Calculated properties

With DFT (PBEsol), we obtain for CdZnSe2 (P-4m2) (-1% uniaxial strain along [001]) (remark: doubtful) a mean strain normal to the load axis of 0.383 %.
With DFT (r2SCAN), we obtain for D022 VAl3 (uniaxial [110] strain of +4.5%) a mean strain normal to the load axis of -0.499 %.